DFT results

According to B3LYP-D4/C-PCM, the hydrolytic scission of the Si–N linkage of Si(OH)3-NHSiH3, a molecular model of silicon nitride, facilitated by 1,2-diaminoethane in aqueous medium (extra explicit waters: 3, etchant: 1 M, mechanism: associative) (remark: this method missed its lab check; ωB97M-V's Si-N barriers are far below those from measured etch rates) has a Gibbs energy change at 25 °C on going from the structure at the foot of the ωB97M-V barrier to the one at its top of 66.2 kJ mol⁻¹.